Within r²SCAN+rVV10, the reaction Mg-O-H* + InMe3 → Mg-O-InMe2* + CH4 (next cycle's ligand exchange; following O-H* + MgCp2 → O-Mg(C5H5)* + CpH and then O-Mg(C5H5)* + H2O → O-Mg(OH)* + CpH; the grafted Mg is bonded to two O and one OH of the surface) on α-cristobalite SiO2(101) at a hydroxyl coverage of 4.9 nm⁻² (one OH per silanol Si) (A_cell = 1.63 nm²) (remark: the reference surface relaxed to a lower form; the starting fragment isn't quite the equation's) is found to have an energy of the slab's highest occupied state with respect to vacuum prior to reaction of -7.02 eV, a position of the initial slab's lowest empty electronic state relative to E_vac of -1.30 eV and a change in the supercell dipole moment along the outward surface normal from the pre-reaction surface to the TS of 0.03 e Å.

Within r²SCAN+rVV10, the reaction N-H* + Ti(OEt)4 → N-Ti(OEt)3* + EtOH (first ligand exchange) on β-phase Si3N4(0001) at coverages of 6.0 NH2 nm⁻² and 6.0 NH nm⁻² (A_cell = 1.50 nm²) is found to have an ε_HOMO of the product slab relative to the vacuum level after removal of any volatile product of -4.05 eV, a vacuum-referenced LUMO level of the slab after the step and desorption of any gaseous product of -1.30 eV and a Δμ⊥ per cell after the step vs. the surface before it (positive outward, any gas product removed) of 0.16 e Å.

Within r²SCAN+rVV10, the reaction O-H* + Ti(NMe2)4 → O-Ti(NMe2)3* + HNMe2 (first ligand exchange) on OH-functionalized Si(100)-(2×1) with one OH/H pair on each dimer, identically oriented throughout the row (A_cell = 1.18 nm²) (remark: its k-points omit Γ, so the gap may be too wide) is found to have an energy of the slab's highest occupied state with respect to vacuum prior to reaction of -4.93 eV, a position of the initial slab's lowest empty electronic state relative to E_vac of -3.39 eV and an ε_HOMO of the product slab relative to the vacuum level after removal of any volatile product of -4.33 eV.